Calculated properties

When monoclinic Sc7InN8 [C2/m, monoclinic] is calculated with DFT (PBE), the Voigt–Reuss–Hill shear modulus is 140.2 GPa and the polycrystalline Young's modulus (Hill) is 338.7 GPa.